Computed values

According to r2SCAN meta-GGA, Hf2TiSiC4 (P3m1, #156) has an electron effective mass of 0.53 m₀.

At the HSE06 hybrid DFT level, a (010)-oriented film of Ca2Pt2Cd (thickness of about 9 Å, with substitution of the outermost Pt by Ni) (remark: doubtful) shows a workfunction of 3.15 eV.

At the PET-OMat-S (machine-learned potential) level, Ba4Mg3Cd (Im-3m) shows a VRH shear modulus G of 10.47 GPa, a VRH-averaged elastic modulus E of 25.47 GPa, a frequency of the highest optical mode at Γ in the computed cell of 147.8 cm⁻¹, an E_mix (ref. BaMg and BaCd, both Pmma) of 5.641 meV per atom, a ν_VRH of 0.217 and a longitudinal sound velocity vl (polycrystalline) of 2.796 km/s.

At the r2SCAN meta-GGA level, a neutral Mg monovacancy in Mg2ScPd3 (P4/mmm, #123) (calculated in a cell of 48 atoms) shows an average nearest-neighbor outward relaxation at the defect site of -0.025 Å and a largest atomic shift in the host crystal of 0.128 Å.

According to r²SCAN+D3(BJ)-ATM, an Au-on-Hg substitution in HgZn2S2Se (P3m1, #156) (on 1 of 4 sublattice sites) (remark: doubtful: the moment doesn't fit the electron count, so bands are partly filled on this k-mesh) has a theoretical max. energy gap near EF of 0.712 eV and a theoretical energy gap between occupied and unoccupied states of 0.000 eV.

According to GGA-PBEsol, a neutral In monovacancy (site 2 of 2) in KYIn2I6 (R3, #146) (calculated in a cell of 30 atoms) (remark: doubtful: the moment doesn't fit the electron count, so bands are partly filled on this k-mesh) has a total magnetization of the cell of 0.778 μB and a maximum site-projected spin moment of 0.237 μB.

At the r2SCAN meta-GGA level, Sc2CoRuC4 (P-4m2, #115) shows a N(E) within ~0.4 eV of EF of 0.488 states/eV per atom and an E_mix (ref. ScRuC2 and ScCoC2, both P4/nmm) of -8.756 meV per atom.

According to GGA-PBEsol, PtZn4Co4 (Cm, #8) has a N(E) within ~0.4 eV of EF of 1.023 states/eV per atom, a spin polarization near the Fermi level of -66.63 % and a maximum site-projected spin moment of 1.414 μB.